Calculated properties

Calculations on the reaction Hf(NMe2)4 → C8H23HfN4* + H* (by C-H scission; Hf(NMe2)4 = tetrakis(dimethylamido)hafnium) at a full inhibitor layer of C6H6 (bound by C6H6 → C6H6*; 2.5 per nm²) on bare Ru(0001) (1.57 nm² cell, gas at 10 Pa) with transition-state theory on rev-vdW-DF2//r2SCAN+rVV10 (remark: not checked against measurements; assumes that the H is carried off; includes a rearrangement of the surface; the inhibitors move aside, over an unknown barrier; with estimated vibrations) yield a base-10 logarithm of the per-site net rate in s⁻¹ at 150 °C, assuming no competing reactions of -18.0, a base-10 logarithm of the per-site net rate in s⁻¹ at 250 °C, assuming no competing reactions of -15.8 and a base-10 logarithm of the per-site net rate in s⁻¹ at 350 °C, assuming no competing reactions of -14.3.

Calculations on Mo2 cluster adsorbed on monolayer MoSe2 (unreacted with the surface) with rev-vdW-DF2 (remark: the same calculation in r2SCAN+rVV10 missed its lab check; rests on an intact structure that is metastable against reacting with the surface) yield an energy of the heaped or upright form less the flat-lying form of 0.25 eV.

Calculations on an ordered monolayer of the aminosilane C10H17NSi (O-H* + R-SiMe2(NMe2) → O-SiMe2R* + HNMe2, R = phenyl) on α-quartz SiO2(0001) surface with a geminal silanol density of 9.7 nm⁻² with BEEF-vdW on rev-vdW-DF2 geometries (remark: not checked against measurements; a small difference, which magnifies errors; at one density or more, includes a rearrangement of the surface) yield an incremental reaction energy per added molecule (2.44 → 3.25 nm⁻², negative if exothermic) of 2.4 eV.

Calculations on gaseous SiOF2 (name: difluorooxosilicon) with binary-encounter-Bethe (BEB) theory on Hartree-Fock orbitals with an ωB97M-V threshold (remark: not checked against measurements) yield a total cross section for ionization by electron impact at 200 eV of 5.03 Å², a total cross section for ionization by electron impact at 500 eV of 3.25 Å² and a total cross section for ionization by electron impact at 1000 eV of 2.05 Å².

Calculations on the gas-phase reaction B(NiPr2)3 → B(NHiPr)(NiPr2)2 + propene with ωB97M-V//PBE0-D3(BJ) (remark: not checked against measurements) yield a HTS − H_reactants at 298 K, single step of 287.4 kJ mol⁻¹, a ΔG^‡ for one step at 298 K, 1 bar of 283 kJ mol⁻¹, a ΔG^‡ for one step at 500 K, 1 bar of 280 kJ mol⁻¹ and a ΔG^‡ for one step at 700 K, 1 bar of 277 kJ mol⁻¹.

With r2SCAN (VASP), we obtain for As on C's site at the quadruple Shockley stacking fault (4,4) on (0001) in hexagonal SiC [P63mc] (4H polytype, Zhdanov notation read towards the Si face, charge state +1) a Bader charge of As at the site nearest the fault plane of -1.9 e, a d_min(As–Si) at the site closest to the fault plane of 2.191 Å, an off-center displacement of As at the site closest to the fault plane of 0.01 Å, an arsenic Bader net charge away from the fault (bulk-like site) of -1.9 e, a shortest As–Si bond length far from the fault of 2.195 Å and an As off-site displacement (far from the fault plane) of 0.04 Å.

Calculations on the gas-phase reaction AlMe(OMe)2 → AlMe(OMe) + OMe with PBE0-D3(BJ) (remark: not checked against measurements) yield a BDE_298 of 448.5 kJ mol⁻¹ and a reaction entropy change at 298 K, 1 bar of 163 J/(mol K).

With r2SCAN+rVV10, we obtain for a Si atom (in Cl3Si; bonded to 3 Cl, and to O of the surface) of the adsorbed product of the step O-H* + SiCl4 → O-SiCl3* + HCl on hydroxylated α-Al2O3 (0001) facet with bridge-bonded OH at a surface concentration of 15.3/nm² (θ = 0.73 nm⁻²) (remark: the product may have lower forms) a Si-Cl bond distance of 2.06 Å, a Si–O(surf) bond length of 1.58 Å and a perpendicular height above the outermost heavy atom of the adsorbate-free substrate of 1.9 Å.